Calculated properties

formula & symmetry & case & measured & method & result \\
\hline
ordered TiGa₀.₅Al₀.₅ & Cmmm & uniaxially strained by +1.5% along [010], zero transverse strain & - & PBE & lowest optical phonon at the zone centre (negative if imaginary) 128.7 cm⁻¹ \\
4H-ZnS & P63mc & -1.6% biaxial strain in the (0001) plane & unstrained ZnS (4H, P63mc): a = 3.814, c = 12.46 Å; unstrained ZnS (phase not stated): density 4.09 g/cm³ (Irtran 2) & PBEsol & lattice constant a 3.726 Å; lattice constant c 12.53 Å; density 4.298 g/cm³; mean distance to the nearest neighbour 2.301 Å; shortest distance from Zn to its first shell of neighbours 2.301 Å; longest distance from Zn to its first shell of neighbours 2.316 Å \\